DFT results

When an H atom (of a hydroxyl; nearest O at 0.969 and 2.27 Å; its O has Ga at 1.94 Å (which has 5 O), Zn at 2.25 Å (5 O), In at 2.39 Å (5 O)) at an O vacancy holding two H (charge +2; as one H on metal and a hydroxyl; the missing O was bonded to 3 In and 1 Zn; nearest metals In at 2.0 Å, In at 2.3 Å, In at 2.4 Å, Zn at 2.4 Å and Zn at 3.0 Å) in amorphous InGaZnO4 is calculated with LAK on r2SCAN geometries (remark: such values missed their lab check, which had only other elements; a learned potential made the glass), the nuclear quadrupole coupling constant C_Q of ²H is 0.292 MHz and the asymmetry parameter of the nuclear quadrupole interaction is 0.03.